Calculated properties

With MACE-MPA-0 (machine-learned potential), we obtain for Al$_{4}$Cu$_{3}$Ru (Cmmm, #65) a bulk modulus B of 149 GPa.

With rigid-ion Morse (force field), we obtain for CAS2 (P-3, #147) a bulk modulus B of 112 GPa. In experiments on CaAl2Si2O8 (anorthite, P-1), the bulk modulus is 84.2 GPa (298 K, adiabatic, Voigt-Reuss-Hill average).

Calculations on IrTa$_{7}$ (I4/mmm, #139) with HSE06 yield a bulk modulus B of 229 GPa.

With PBEsol, we obtain for CaY2SnC (P4/mmm) a bulk modulus B of 76 GPa.

Calculations on SnSrSeO$_{6}$ (P312, #149) with HSE06 yield a bulk modulus B of 107 GPa.

With PBEsol, we obtain for Pd$_{2}$NbP$_{2}$ (P-3m1, #164) a bulk modulus B of 180 GPa.

Calculations on Zn$_{3}$Pd$_{2}$Sc (P6/mmm, #191) with PET-MAD-S 1.6 (machine-learned potential) yield a bulk modulus B of 107 GPa.

With PET-OMat-S (machine-learned potential), we obtain for Sn4PbSi3 (R3m) a bulk modulus B of 43 GPa.

Calculations on NiCu$_{2}$Ir$_{2}$ (C2/m, #12) with PET-OMat-S (machine-learned potential) yield a bulk modulus B of 217 GPa.

Calculations on CaAgZnSi2 (I-4m2) with LDA yield a bulk modulus B of 90 GPa.

With HSE06, we obtain for Bi$_{2}$Ru$_{2}$ZrHf (P-4m2, #115) a bulk modulus B of 142 GPa.

With PET-MAD-S 1.6 (machine-learned potential), we obtain for MoWVSi$_{6}$ (Fmm2, #42) a bulk modulus B of 192 GPa.

Calculations on AuZnBa$_{4}$ (P4/mmm, #123) with MACE-MPA-0 (machine-learned potential) yield a bulk modulus B of 22 GPa.

With PBEsol, we obtain for ReV (Pm-3m, #221) a bulk modulus B of 309 GPa.

With PBEsol, we obtain for Rb4BeP2 (R-3m) a bulk modulus B of 17 GPa.

With PET-OMAD-S+D3(BJ) (machine-learned potential), we obtain for HgMgS$_{2}$ (R3m, #160) a bulk modulus B of 61 GPa.

With PBEsol, we obtain for Ti$_{3}$Sc (Cmcm, #63) a bulk modulus B of 98 GPa.

With PET-OMAD-S+D3(BJ) (machine-learned potential), we obtain for Sb$_{3}$GaSeS$_{3}$Te$_{2}$ (Cm, #8) (remark: doubtful: this method may have relaxed the cell to another structure than the given one) a bulk modulus B of 49 GPa.

Calculations on NiTa (Cmcm, #63) with PBEsol yield a bulk modulus B of 232 GPa.

With SevenNet-0+D3(BJ) (machine-learned potential), we obtain for potassium aurate (C2/m, #12) a bulk modulus B of 47 GPa.

Calculations on ZnCuAgAu (F-43m, #216) with PBEsol yield a bulk modulus B of 144 GPa.

With PBEsol, we obtain for W$_{6}$GeSi (Pm-3, #200) a bulk modulus B of 290 GPa.

With PET-OMat-S (machine-learned potential), we obtain for Ba$_{4}$PI$_{2}$Br$_{3}$ (Cm, #8) a bulk modulus B of 12 GPa.

Calculations on NaSr2AgCl6 (R3) with PET-OMAD-S (machine-learned potential) yield a bulk modulus B of 27 GPa.